First-principles data

formula & symmetry & method & remark & result \\
\hline
In$_2$AlPAs$_2$ & P3m1 & PET-MAD-S 1.6 (machine-learned potential) & - & cell volume per atom 25.6 Å³/atom \\
NiIn2 & Fm-3m & DFT-r2SCAN & doubtful & mean density of states in a window of roughly ±0.4 eV centred on E$_F$ 0.397 states/eV per atom \\
cubic perovskite CsYbCl3 & Pm-3m & DFT-PBEsol & doubtful & cell volume per atom 29.6 Å³/atom \\
Cu3Au2Sn & C2/m & r2SCAN+SOC & - & mean density of states in a window of roughly ±0.2 eV centred on E$_F$ 0.290 states/eV per atom \\